* NaNiIO6 (P312, No. 149): r²SCAN+U+rVV10, without spin-orbit coupling, over all directions electron effective mass 4.26 m_e
* scandium rhodium oxide (Sc3RhO6) (R-3, No. 148): r²SCAN+rVV10 electron effective mass 3.24 m_e
* Ba3ZnSb2O9 (P63/mmc): HSE06 with spin-orbit coupling where it matters, over all directions electron effective mass 0.33 m_e
* calcium cadmium oxide (CaCd4O5) (P-6m2, No. 187): r²SCAN, without spin-orbit coupling, over all directions electron effective mass 0.20 m_e
* calcium nickel oxide (Ca2Ni3O8) (C2/m, No. 12): r²SCAN+U+rVV10, without spin-orbit coupling, over all directions electron effective mass 1.95 m_e
* Ba3In2O5F2 (I4/mmm, No. 139): r²SCAN, without spin-orbit coupling, over all directions electron effective mass 0.36 m_e
* calcium orthogermanate (Pbam, No. 55): r²SCAN+rVV10 electron effective mass 0.42 m_e
* barium strontium uranium oxide (Ba2SrUO6) (R-3, No. 148): HSE06 with spin-orbit coupling where it matters, over all directions (remark: or more) electron effective mass 50.00 m_e
* Lu6In5SbO18 (Cm, No. 8), carriers: both: HSE06 with spin-orbit coupling where it matters, over all directions electron effective mass 0.88 m_e
* tricalcium aluminate (R-3, No. 148), carriers: electrons: HSE06 with spin-orbit coupling where it matters, over all directions electron effective mass 0.46 m_e
* Li2GeO3 (Cmc21): r²SCAN, without spin-orbit coupling, over all directions electron effective mass 0.54 m_e
* Ba3Hf2O7 (I4/mmm): r²SCAN, without spin-orbit coupling, over all directions electron effective mass 0.66 m_e
* Mg5SeS4 (R-3m): r2SCAN electron effective mass 0.35 m_e
* Ba8Zr3Sb4O24 (P-3m1, No. 164), carriers: electrons: HSE06 with spin-orbit coupling where it matters, over all directions electron effective mass 0.78 m_e
* Dy3BiO3 (C2/m): r²SCAN+rVV10 electron effective mass 1.81 m_e
* rubidium platinum carbide (Rb2PtC2) (P-3m1, No. 164): r²SCAN, without spin-orbit coupling, over all directions electron effective mass 0.33 m_e